| Compound | Symmetry | System | Functional | Remark | Result |
|---|---|---|---|---|---|
| GeSb2Te4 | R-3m | +1.5% biaxial strain in the (10-10) plane, other dimensions held | PBEsol | doubtful | N(E) within ~0.2 eV of E_F 0.307 states/eV per atom |
| rhombohedral CrTiCSi | R3m | -1.5% uniaxial strain along [0001] | rSCAN | - | N(E) within ~0.2 eV of E_F 0.864 states/eV per atom; mean magnitude of the group velocity on the Fermi surface 2.387 10⁵ m/s |